DFT results

We ran mBJ on Ge1 Sc2 Se2 Te2 (space group I-4m2, no. 119) ((001)-plane biaxial strain: -2%) and found that its harmonic average of the effective mass of holes over crystal directions is 0.188 mₑ.

When Cr2OSeBr2 (space group Pmm2) (on the lattice of Cr2OSBr2) is calculated with rev-vdW-DF2, the mean distance to the closest neighbouring atom is 2.292 Å and the mean distance d_avg of the 4 nearest atoms from the Se site is 2.311 Å.